Calculated properties

formula	system	theory	remark	result
clean TiN(100)	I atom (bonded to Hf, and to Ti of the surface; one of 4 alike) of intact adsorbed HfI4, surface coverage 0.86 nm⁻²	r2SCAN ΔSCF on r2SCAN+rVV10 geometries	not checked against measurements	I 3d5/2 BE shift (after adding the work function of the surface without adsorbates, reference: I attached to Hf in HfI₄ vapor) -3.35 eV; I 3d5/2 BE shift, initial-state part (adsorbate-free surface WF added, reference: I bonded to Hf in gas-phase HfI₄) -1.41 eV; final-state contribution to the I 3d5/2 core-level shift relative to I bonded to Hf in gas-phase HfI₄, with the work function of the adsorbate-free surface added -1.94 eV
pristine ruthenium (0001) substrate	I atom (bonded to Hf, and to 2 Ru of the surface; one of 2 alike) of intact adsorbed HfI4, surface coverage 0.99 nm⁻²	RPBE ΔSCF on r2SCAN+rVV10 geometries	not checked against measurements; partly dissociated, with a bond stretched by over 18%	I 3d5/2 BE shift (after adding the work function of the surface without adsorbates, reference: I attached to Hf in HfI₄ vapor) -1.22 eV
bare Ir(111)	I atom (bonded to 3 Ir of the surface; one of 2 alike) of reacted TiI4 (split into I2Ti (on Ir) and 2 × I (on Ir)), coverage 0.98 per nm²	r2SCAN ΔSCF on r2SCAN+rVV10 geometries	not checked against measurements; other products may be lower	core-level I 3d5/2 binding-energy shift (relative to I bonded to Ti in gaseous titanium tetraiodide, after adding the adsorbate-free surface's work function) -0.83 eV; initial-state part of the I 3d5/2 shift (relative to I bonded to Ti in gaseous titanium tetraiodide, after adding the adsorbate-free surface's work function) 1.87 eV; final-state (screening) part of the I 3d5/2 shift (relative to I bonded to Ti in gaseous titanium tetraiodide, after adding the adsorbate-free surface's work function) -2.70 eV
clean NiAl(110)	I atom (bonded to 2 Ni and 2 Al of the surface) of reacted TiI4 (split into I3Ti (on Ni) and I (on Al and Ni)), surface coverage 1.08 nm⁻²	RPBE ΔSCF on r2SCAN+rVV10 geometries	not checked against measurements; other products may be lower	core-level I 3d5/2 binding-energy shift (relative to I bonded to Ti in gaseous titanium tetraiodide, after adding the adsorbate-free surface's work function) -1.51 eV
amorphous Al₂O₃ surface at a coverage of 7.2 OH per nm²	I atom (bonded to Si) of intact adsorbed SiI4, surface coverage 0.90 nm⁻²	PBEsol ΔSCF on r2SCAN+rVV10 geometries	not checked against measurements; one small patch, and a learned potential made the glass; the surface is metastable, as it has a lower form; at best metastable, as a reacted form is lower	I 3d5/2 core-level shift with respect to Si-bound I in gaseous SiI₄ -2.99 eV
β-Si₃N₄(0001) surface with 6.0 NH₂ and 6.0 NH groups per nm²	I atom (bonded to Hf; accepting 2 H bonds from N; one of 4 alike) of intact adsorbed HfI4, surface coverage 0.67 nm⁻²	r2SCAN ΔSCF on r2SCAN+rVV10 geometries	not checked against measurements	I 3d5/2 core-level shift with respect to Hf-bound I in gaseous HfI₄ -2.89 eV; I 3d5/2 BE shift, initial-state part (reference: I bonded to Hf in gas-phase HfI₄) -1.96 eV; electronic relaxation part of the iodine 3d5/2 XPS shift, referenced to I attached to Hf in HfI₄ vapour -0.93 eV
clean a-InGaZnO₄ slab	I atom (bonded to Si, and to In of the surface) of intact adsorbed SiH2I2, surface coverage 0.86 nm⁻²	HSE06 ΔSCF on r2SCAN+rVV10 geometries	not checked against measurements; one small patch, and a learned potential made the glass; at best metastable, as a reacted form is lower	I 3d5/2 core-level shift with respect to Si-bound I in gaseous SiH₂I₂ -0.30 eV
clean RuAl(110)	I atom (bonded to Si, and to Ru of the surface; one of 2 alike) of intact adsorbed SiH2I2, surface coverage 1.00 nm⁻²	RPBE ΔSCF on r2SCAN+rVV10 geometries	not checked against measurements; at best metastable, as a reacted form is lower	I 3d5/2 BE shift (after adding the work function of the surface without adsorbates, reference: I attached to Si in SiH₂I₂ vapor) -1.32 eV
Si(100)-p(2×2) (clean, buckled dimers)	I atom (bonded to Si, and to Si of the surface) of intact adsorbed SiH2I2, surface coverage 0.85 nm⁻²	HSE06 ΔSCF on r2SCAN+rVV10 geometries	not checked against measurements; at best metastable, as a reacted form is lower	I 3d5/2 core-level shift with respect to Si-bound I in gaseous SiH₂I₂ -0.62 eV
pristine rhodium (111) substrate	I atom (in ISi; bonded to Si) of reacted SiI4 (split into ISi (on Rh) and 3 × I (on Rh)), surface coverage 1.01 nm⁻²	RPBE ΔSCF on r2SCAN+rVV10 geometries	not checked against measurements; other products may be lower; a charge-transfer final state, so the main line may lie higher	I 3d5/2 BE shift (after adding the work function of the surface without adsorbates, reference: I attached to Si in SiI₄ vapor) -1.84 eV
pristine molybdenum (110) substrate	I atom (bonded to 3 Mo of the surface; one of 2 alike) of reacted SiH2I2 (split into Si (on Mo), 2 × H (on Mo) and 2 × I (on Mo)), surface coverage 0.89 nm⁻²	PBEsol ΔSCF on r2SCAN+rVV10 geometries	not checked against measurements; other products may be lower	I 3d5/2 BE shift (after adding the work function of the surface without adsorbates, reference: I attached to Si in SiH₂I₂ vapor) -1.68 eV
pristine (010) facet of Pnma NiSi (smallest lattice constant b)	I atom (bonded to Si and Ni of the surface; one of 2 alike) of reacted SiI4 (split into I2Si (on Ni and Si) and 2 × I (on Ni and Si)), surface coverage 0.89 nm⁻²	RPBE ΔSCF on r2SCAN+rVV10 geometries	not checked against measurements; the thin slab distorts; the surface is metastable, as it has a lower form; other products may be lower	I 3d5/2 BE shift (after adding the work function of the surface without adsorbates, reference: I attached to Si in SiI₄ vapor) -2.34 eV
clean C54-TiSi₂(001)	I atom (bonded to Ti of the surface; one of 2 alike) of reacted SiH2I2 (split into SiH2 (on Si and Ti) and 2 × I (on Ti)), surface coverage 0.64 nm⁻²	PBEsol ΔSCF on r2SCAN+rVV10 geometries	not checked against measurements; the thin slab distorts; the surface is metastable, as it has a lower form; other products may be lower	I 3d5/2 BE shift (after adding the work function of the surface without adsorbates, reference: I attached to Si in SiH₂I₂ vapor) -3.76 eV
bare Cu(111)	I atom (in ISi; bonded to Si) of reacted SiI4 (split into ISi (on Cu) and 3 × I (on Cu)), coverage 1.14 per nm²	PBEsol ΔSCF on r2SCAN+rVV10 geometries	not checked against measurements; other products may be lower; a charge-transfer final state, so the main line may lie higher	I 3d5/2 BE shift (after adding the work function of the surface without adsorbates, reference: I attached to Si in SiI₄ vapor) -1.98 eV
fluorinated monoclinic HfO2(-111), with 18.3 F per nm²	I atom (bonded to Hf of the surface) of reacted HfI4 (split into HfI3 (on F) and I (on Hf)), coverage 0.76 per nm²	r2SCAN ΔSCF on r2SCAN+rVV10 geometries	not checked against measurements; the surface is metastable, as it has a lower form; other products may be lower	I 3d5/2 core-level shift with respect to Hf-bound I in gaseous HfI₄ -1.13 eV; I 3d5/2 BE shift, initial-state part (reference: I bonded to Hf in gas-phase HfI₄) -0.14 eV; electronic relaxation part of the iodine 3d5/2 XPS shift, referenced to I attached to Hf in HfI₄ vapour -0.99 eV
(1̄11)-oriented monoclinic ZrO₂ after surface hydroxylation (4.5 × 10¹⁴ OH/cm² in bridging sites)	I atom (bonded to 2 Zr of the surface) of reacted SiH2I2 (split into SiH2 (on O and Zr), I (on Zr) and I (with no bond to the surface)), surface coverage 0.75 nm⁻²	r2SCAN ΔSCF on r2SCAN+rVV10 geometries	not checked against measurements; other products may be lower	I 3d5/2 core-level shift with respect to Si-bound I in gaseous SiH₂I₂ -3.17 eV; I 3d5/2 BE shift, initial-state part (reference: I bonded to Si in gas-phase SiH₂I₂) -1.63 eV; electronic relaxation part of the iodine 3d5/2 XPS shift, referenced to I attached to Si in SiH₂I₂ vapour -1.54 eV